Formula, Space group, Functional, Remark, Hill-averaged shear modulus G_H [GPa], Hill-averaged Young's modulus [GPa], Single-crystal elastic constant C11 [GPa], Single-crystal elastic constant C12 [GPa], Single-crystal elastic constant C13 [GPa], Single-crystal elastic constant C33 [GPa]
Ta2PtAl3, P63/mmc, EAM (force field), doubtful: it relaxed to a cell whose proportions differ from the given one's by over 8%, 27.72, 77.80, 174.0, 113.4, 110.5, 190.5